Computed values

formula  case  method  remark  binding energy to a neighbouring Ni vacancy (positive if they attract) [eV]  barrier to hop into a neighbouring Ni vacancy [eV]
Ga at an Ni site in a-Ni60Nb40  averaged over the different sites  r2SCAN  not checked against measurements; a learned potential made the glass; only 2 sites gave a value; sites were chosen for an easy hop of the host's atom  0.14  0.13
Re at an Ni site in a-Ni50Ta50  averaged over the different sites  PBEsol on r2SCAN geometries  not checked against measurements; a learned potential made the glass; only 2 sites gave a value; sites were chosen for an easy hop of the host's atom  0.24  1.48